First-principles data

Y6Ru5Cu in #71 was studied in r²SCAN, where its field gradient Vzz (Cu) equals 1.04 ×10²¹ V/m², its field gradient's asymmetry (Cu) equals 0.14, its quadrupole coupling size (Cu) equals 5.55 MHz and its highest NQR line (Cu) equals 2.78 MHz.
CsSb(AsO4)2 in #147 was studied in r²SCAN, where its formation energy equals -1.5 eV/atom.
Within r²SCAN, CrPt9Al2 in #123 is found to have a formation energy of -0.6 eV/atom.
RbInNpCl6 in #102 was studied in r²SCAN+rVV10, where its site moments (Np) equals 2.88 μB.